Simulation summary

* Σ13 (320)[001] symmetric tilt grain boundary in rutile SnO2: DFT-HSE06 (remark: from thin grains and few k-points, so it can be tenths of an eV off; may depend on the cell's size) calculated band gap 2.72 eV, highest occupied state energy referenced to the bulk valence-band maximum -0.05 eV, lowest empty level relative to the bulk CBM -0.26 eV
* the gas-phase reaction Al(CH3CH(CH3)O)(CH3)2 + cyclo[CH2SiH2CH2SiH2] → Al(CH2SiH2CH2SiH2CH3)(CH3CH(CH3)O)(CH3), second reactant: a molecular model of a carbosilane ring of two Si; surface modeled: a low-k organosilicate: ωB97X-D3(BJ) (remark: the new group bends back onto the metal, which a surface may not allow) charge on the aluminum centre in the product by Hirshfeld partitioning 0.51 e, product Hirshfeld net charge on the reaction-site Si 0.38 e
* surface decomposition of WO2I* to WO2* + I* on the Si termination of tetragonal-phase WSi2(112): RPBE//rev-vdW-DF2 forward barrier E_a,fwd, referenced to the adsorbed reactant 0.15 eV
* gaseous Cu2(iPr-amd)2 in the saturated vapor over solid Cu2(iPr-amd)2, molecular crystal, space group C2/c, 4 formula units per primitive cell: rev-vdW-DF2 (remark: this method missed its lab check on differences between like compounds; melting and decomposition are ignored; this method overstates metal-organics' vapor pressures, on average over tenfold; a very soft mode may overstate the entropy and pressure; this functional's sublimation energies depend on the pseudopotentials) mole fraction x at the 1 Torr vapor-pressure temperature 1
* the aqueous equilibrium [Pd(NH2OH)(H2O)3]²⁺ ⇌ [Pd(NH2OH)(OH)(H2O)2]⁺ + H⁺, ligand, in any protonation state: hydroxylamine: ωB97M-V/SMD//B3LYP-D4 with 12 explicit outer waters (remark: this method missed its lab check; the method's mean absolute error on like measurements is 1.6 log units; a structure keeps a stray imaginary mode) acid dissociation exponent at 25 °C 2.8, standard Gibbs free energy of reaction at 25 °C 15.8 kJ/mol
* β-Si3N4(0001) with 6.0 OH and 6.0 NH per nm², reaction O-[C3H9Si]* + Hf(NMe2)4 → O-Hf(NMe2)3* + [C3H9Si]NMe2 (Hf(NMe2)4 = tetrakis(dimethylamido)hafnium) at a full inhibitor layer of (dimethylamino)trimethylsilane (bound by SiMe3(NMe2) + H* → SiC3H9* + C2H7N; 2.0 per nm²), less one molecule per cell,, 1.50 nm² cell, gas at 10 Pa: transition-state theory on r2SCAN+rVV10 (remark: not checked against measurements; an unconfirmed saddle; the separated products may be too high; the slab has a lower form; with estimated vibrations) log₁₀ of the net reaction rate per surface site (s⁻¹) at 150 °C, side reactions ignored -18.0, log₁₀ of the net reaction rate per surface site (s⁻¹) at 250 °C, side reactions ignored -14.9, log₁₀ of the net reaction rate per surface site (s⁻¹) at 350 °C, side reactions ignored -13.0
* 4H-SiC, N interstitial defect adjacent to an O interstitial defect, 4H polytype, charge 0, spin 1/2, about Cs symmetry, nucleus: C with 4 Si at 1.84 to 1.93 Å, 3.14 Å from the atom with the most spin, mean of 2 alike: r2SCAN on HSE06 geometries (remark: this charge is never the stable one) Voronoi atomic spin population ρ 0.043 electrons
* otherwise clean Si(001)-2×1, with its top layer of Ge, reaction H* + H* → H2(g) (recombinative desorption) at the two atoms of one dimer (Ge-H and Ge-H), 2.36 nm² cell: transition-state theory on RPBE//r2SCAN+rVV10 (remark: r2SCAN+rVV10 missed its lab check on barriers; a higher saddle may lie on the way; other bonds change too; the surface rearranged as it relaxed) log k (base 10, s⁻¹), 400 °C 0.6, log k (base 10, s⁻¹), 600 °C 3.6, log k (base 10, s⁻¹), 800 °C 5.5, log k (base 10, s⁻¹), 1000 °C 6.8
* c-In2O3, Al substitutional on In adjacent to a H interstitial defect, charge state +1, at the In site with 6 O neighbors at 2.18 Å: DFT-r2SCAN (remark: such values missed their lab check) O 1s initial-state CLS (binding-energy scale, perfect-crystal reference) of one atom at a distance of 1.1 Å from the defect centre 1.38 eV, O 1s initial-state CLS (binding-energy scale, perfect-crystal reference) of one atom at a distance of 1.8 Å from the defect centre 0.15 eV, O 1s initial-state CLS (binding-energy scale, perfect-crystal reference) of one atom at a distance of 2.1 Å from the defect centre 0.15 eV, O 1s initial-state CLS (binding-energy scale, perfect-crystal reference) of one atom at a distance of 2.5 Å from the defect centre 0.12 eV, O 1s initial-state CLS (binding-energy scale, perfect-crystal reference) of one atom at a distance of 2.6 Å from the defect centre 0.32 eV, O 1s initial-state CLS (binding-energy scale, perfect-crystal reference) of one atom at a distance of 2.9 Å from the defect centre 0.46 eV
* BH3 adsorbed on bare monoclinic ZrO2(-111), coverage 0.75 per nm², intact: rev-vdW-DF2//r2SCAN+rVV10 (remark: not checked against measurements) E_ads (vs. ½ B2H6) -1.18 eV
* wurtzite AlN in P63mc, O on N's site next to O on N's site, charge 0, atom: Al with 1 O at 1.80 Å, 2 N at 1.89 to 1.90 Å and 1 Al at 2.56 Å, 1.8 Å from the defect: r2SCAN ΔSCF (remark: such values missed their lab check, which had only other elements) Al 2p core-level shift relative to the perfect crystal -0.39 eV, initial-state term of ΔE_B(Al 2p) (defective minus perfect crystal) -0.08 eV, final-state contribution to the Al 2p core-level shift relative to the perfect crystal -0.31 eV
* an isolated pair of neutral Ta and Au atoms, lowest electronic state found, spin-unrestricted: scalar-relativistic r2SCAN number of unpaired electrons (n_α − n_β) at r = 1.6 Å 4, number of unpaired electrons (n_α − n_β) at r = 1.8 Å 4, number of unpaired electrons (n_α − n_β) at r = 2 Å 4, number of unpaired electrons (n_α − n_β) at r = 2.2 Å 4